Simulation summary

Crystal  Case  Functional  Remark  Result
gaseous WCp⁺  quintet, cation of: (cyclopentadienyl)tungsten  ωB97X-D3(BJ)  a ground state's spin is unsure; the ion may have a lower form  distance from the W centre to the nearest ligand C atom 2.235 Å; maximum centre-to-ligand W–C distance 2.393 Å
gaseous W(CO)5(NMe3)  -  PBE0-D3(BJ)  -  r_min(W–C), centre to ligand 1.970 Å; longest W–C coordination distance at the W center 2.034 Å; W-N bond distance, center to ligand 2.379 Å; central W atomic charge from intrinsic atomic orbitals 0.24 e; QTAIM charge on the central W 1.55 e
gaseous W(CO)5(OH2)  name: aquapentacarbonyltungsten  ωB97X-D3(BJ)  -  distance from the W centre to the nearest ligand C atom 1.968 Å; maximum centre-to-ligand W–C distance 2.063 Å; distance from central W to ligand O 2.358 Å; min ∠C-W-C 88 °; max. bond angle C-W-C 178 °; narrowest C–W–O angle 90 °
gaseous W(CO)5(thf)  thf: tetrahydrofuran  PBE0-D3(BJ)  -  r_min(W–C), centre to ligand 1.960 Å; longest W–C coordination distance at the W center 2.036 Å; W-O bond distance, center to ligand 2.266 Å; central W atomic charge from intrinsic atomic orbitals 0.26 e; QTAIM charge on the central W 1.57 e
gaseous W(CO)4⁺  doublet, cation of: tetracarbonyltungsten  ωB97X-D3(BJ)  -  distance from the W centre to the nearest ligand C atom 1.986 Å; maximum centre-to-ligand W–C distance 2.104 Å; min ∠C-W-C 84 °; max. bond angle C-W-C 178 °
gaseous WMe5  name: pentamethyltungsten  ωB97X-D3(BJ)  -  distance from the W centre to the nearest ligand C atom 2.085 Å; maximum centre-to-ligand W–C distance 2.129 Å; min ∠C-W-C 80 °; max. bond angle C-W-C 134 °
gaseous WEt5  -  PBE0-D3(BJ)  -  r_min(W–C), centre to ligand 2.123 Å; longest W–C coordination distance at the W center 2.153 Å; central W atomic charge from intrinsic atomic orbitals 1.25 e; QTAIM charge on the central W 1.89 e
gaseous W(CO)4(PF3)⁺  doublet, cation of: tetracarbonyl(trifluorophosphine)tungsten  ωB97X-D3(BJ)  -  distance from the W centre to the nearest ligand C atom 2.001 Å; maximum centre-to-ligand W–C distance 2.112 Å; R_W–P 2.410 Å; min ∠C-W-C 85 °; max. bond angle C-W-C 178 °; narrowest C–W–P angle 85 °
gaseous WCp(CO)⁻  singlet, anion of: carbonyl(cyclopentadienyl)tungsten  ωB97X-D3(BJ)  a ground state's spin is unsure; the ion may have a lower form  distance from the W centre to the nearest ligand C atom 1.899 Å; maximum centre-to-ligand W–C distance 2.384 Å; ∠C–W–Cp 119 °
gaseous W(CO)3(PH3)⁺  doublet, cation of: tricarbonyl(phosphine)tungsten  ωB97X-D3(BJ)  -  distance from the W centre to the nearest ligand C atom 1.959 Å; maximum centre-to-ligand W–C distance 2.081 Å; R_W–P 2.519 Å; min ∠C-W-C 81 °; max. bond angle C-W-C 95 °; narrowest C–W–P angle 88 °